Simulation summary

crystal, space group, system, theory, remark, result
a-InGaZnO4, -, "In atom (bonded to 5 O and 1 H; to 5 O without the defect; 1.79 Å from the defect) at interstitial H (charge -1; as H on metal; nearest metals In at 1.8 Å, In at 1.8 Å, Ga at 2.7 Å, Ga at 3.1 Å and In at 3.2 Å)", r²SCAN, "such values missed their lab check, which had only other elements; a learned potential made the glass; usually not the lowest form at this charge", ¹¹⁵In NMR quadrupolar coupling parameter C_Q -243 MHz; electric field gradient asymmetry parameter 0.63
reaction CH3C(CH2)C(CH3)CH3* → dmbd* + H* on Ru(10-15), -, "dmbd: 2,3-dimethylbutadiene", r²SCAN+rVV10//rev-vdW-DF2, not checked against measurements, ΔEr (each adsorbed species calculated separately) -0.64 eV
[Co(HO2)3(H2O)3]⁻ dissolved in water, -, "octahedral, quartet, ligand bound by 3 O, protonated at O ×3; ligand, in any protonation state: peroxide", B3LYP-D4/C-PCM with no outer waters, -, largest harmonic wavenumber 3811 cm-1
monoclinic ZrO2, P21/c, "substitutional indium on the zirconium site, spin-polarized, total moment 1 μB at charge state 0 and 0 μB at charge state -1", HSE06, "the same atoms are lower as another defect; the host also self-traps holes; from an extrapolated curve; such barriers missed their lab check, and real ones can be far lower", "Eb,p (classical, CC diagram, q = -1 before capture) 0.07 eV; Marcus-theory energy barrier to hole capture, initial charge -1 0.09 eV"
gas-phase reaction ZnMe(OH) → Zn(OH) + Me, -, -, a collision-limit estimate on ωB97M-V//PBE0-D3(BJ), not checked against measurements, log10 of an upper bound on the high-pressure rate constant in s⁻¹ at 200 °C -17.9; log10 of an upper bound on the high-pressure rate constant in s⁻¹ at 300 °C -11.8; log10 of an upper bound on the high-pressure rate constant in s⁻¹ at 400 °C -7.4
the gas-phase ion-pair formation e⁻ + IrF2Cl2 → IrF2Cl⁺ + Cl⁻ + e⁻, -, -, CCSD(T)//ωB97X-D3(BJ), not checked against measurements; a ground state's spin is unsure, 0 K thermochemical limit for the reaction 9.39 eV
Rh, Fm-3m, "substitutional Pd on the Rh site at the 1/2⟨110⟩ edge dislocation, 1/2⟨110⟩(111) slip system, dislocation line along ⟨112⟩, one defect every 9.3 Å along the dislocation", r²SCAN on PBEsol geometries, this method missed its lab check in other metals, "Eb to the dislocation, positive if attractive 0.25 eV"
C54 TiSi2(001) with one surface Ti vacancy per cell, -, "157 Å² surface cell, with a the shortest axis and c the longest", LAK + Boltzmann transport, the same calculation in r2SCAN missed its lab check on pure metals; the bare face reconstructs in this cell, "surface diffuseness 1 − p (0 = fully specular) 0.713; (ρ_film − ρ0)·t/2 for a thick film with two identical surfaces, averaged over current directions 11.67 μΩ cm nm; one surface's contribution to (ρ − ρ0)d in a thick film with current along [100] 12.52 μΩ cm nm; one surface's contribution to (ρ − ρ0)d in a thick film with current along [010] 10.81 μΩ cm nm; diffuse scattering cross section per defect 70.2 Å²; resistivity-thickness product increment from surface defects, per unit areal density (1 nm⁻²), referenced to the clean surface 11.48 μΩ cm nm"